fcc Rh Σ7(321)[$\bar{1}$11] symmetric tilt GB with Ni solute, on Rh sites, solute coverage 1.23 atoms/nm² by r²SCAN + Landauer transport (remark: this method missed its lab check on pure metals' clean boundaries; what a magnetic solute adds depends strongly on the functional; the functionals differ on the solute's moment; may not be converged) → RA of the spin-up channel alone 0.972 fΩ m², spin-down resistance-area product 1.00 fΩ m²
In-Ga-Zn oxide (amorphous, 5:1:6 metal atomic ratio), Zn atom (bonded to 4 O; 2.59 Å from the defect) at an O vacancy with one H 3.7 Å away (charge -1; as H on metal; the missing O was bonded to 2 In and 2 Zn; the metals nearest to the vacant site are Zn at 1.8 Å, In at 2.0 Å, Zn at 2.3 Å, In at 2.7 Å and In at 3.4 Å) by LAK on r²SCAN geometries (remark: such values missed their lab check; a learned potential made the glass; it may ionize in a larger cell; metals trap two of the electrons, and in HSE06 such forms are almost never as stable as charge +1) → nuclear quadrupole coupling constant C_Q of ⁶⁷Zn 21.3 MHz
rupture of the Si–Cl bond of the post-halogen-etch silicon model cluster Si(SiH$_{3}$)$_{3}$–Cl by NH$_{3}$(aq), extra explicit waters: 3, etchant: 1 M, mechanism: associative by B3LYP-D4/C-PCM (remark: this method missed its lab check; rough, as its top isn't a saddle) → rise in G at 25 °C evaluated between the same two points as the ωB97M-V barrier 38.3 kJ/mol
BH$_{3}$(a) → BH$_{2}$(a) + H(a) on the Ru(0001) surface with a preadsorbed boron density of 23.6 atoms/nm², surface cell area 1.02 nm² by harmonic transition-state theory on RPBE//rev-vdW-DF2 (remark: the surface itself rearranges; the layer rearranges into a lower form than its reference; the layer has a lower arrangement that the search missed; the saddle has no imaginary mode on a rigid slab; counts from the reactant's rearranged layer; the top may be too high, as its layer is in a higher form than the reactant's; the search may have missed a lower arrangement of the layer) → log₁₀ of the forward rate constant k$_{f}$ (s⁻¹) at 200 °C 10.6, log₁₀ of the forward rate constant k$_{f}$ (s⁻¹) at 300 °C 10.9, log₁₀ of the forward rate constant k$_{f}$ (s⁻¹) at 400 °C 11.2